When Cr4Al23 (P63/mmc) is calculated with DFT (PBEsol), the density of electronic states g(E) within roughly 0.4 eV on either side of the Fermi level is 0.505 states/eV per atom, the Hill shear modulus is 59.62 GPa, the modulus of elasticity (Hill average) is 150.8 GPa, the elastic constant C11 is 189.7 GPa, the elastic constant C12 is 62.39 GPa and the elastic constant C13 is 61.25 GPa.

We ran r2SCAN meta-GGA on trigonal Ta4Nb2C3 (P3m1, trigonal) and found that its density of electronic states g(E) within roughly 0.2 eV on either side of the Fermi level is 0.241 states/eV per atom, its Hill shear modulus is 137.3 GPa, its modulus of elasticity (Hill average) is 350.2 GPa, its elastic constant C11 is 471.4 GPa, its elastic constant C12 is 165.1 GPa and its elastic constant C13 is 139.4 GPa.

When trigonal Ir4NiCu5 (P3m1, trigonal) is calculated with r2SCAN meta-GGA, the density of electronic states g(E) within roughly 0.2 eV on either side of the Fermi level is 0.774 states/eV per atom, the near-EF spin polarization is -4.99 % and the largest local spin magnetic moment μ_spin is 0.785 μ_B.

We ran PBEsol+DMFT on orthorhombic RhCo2Ni (Pmm2, orthorhombic) (biaxial ε∥ = -0.75%, (001) plane) and found that its largest screened d-shell local moment in the paramagnetic phase is 0.875 μ_B, its maximum short-time (τ = 0) d-shell moment is 1.660 μ_B and its quasiparticle mass enhancement 1/Z is 2.139.